First-principles data

trigonal Ir-Sn compound IrSn in P-3m1, #164, Mg substitutional on Sn (MgSn), 1 out of 18; PBEsol; substitution energy 0.92 eV
Ca2LaSe3 in P-3m1, P substituting for Se (next to 3 Ca and 3 La), 1 in 12; AM05 (remark: doubtful: it includes the strain energy of another functional's geometry); substitution energy 0.83 eV
triclinic Ga$_2$PSb in P1, #1, In substitutional on Ga (InGa) (site 4 of 6), 1 out of 12; HSE06 (remark: doubtful: it includes the strain energy of another functional's geometry); substitution energy 0.34 eV
tetragonal Mg-In-Ga compound Mg$_9$InGa$_2$ in P4/mmm, #123, Si substitutional on Ga (SiGa), 1 out of 8; PET-MAD-S 1.6 (machine-learned potential); substitution energy 0.46 eV